Calculated properties

clean Rh(111) surface, surface Rh atom (bonded to 9 Rh, and to Mg of the adsorbate; level with the adsorbate-free surface's top heavy atom; one of 2 alike) beside intact adsorbed MgCp2, areal coverage of 1.01 per square nanometer by r²SCAN+rVV10 (remark: partly dissociated, with a bond stretched by over 18%; at best metastable, as a reacted form is lower) -> smallest bond length d(Rh–Rh) 2.62 Å, length of the longest rhodium–rhodium bond 2.77 Å, Rh–Mg bond length to the adsorbate 2.61 Å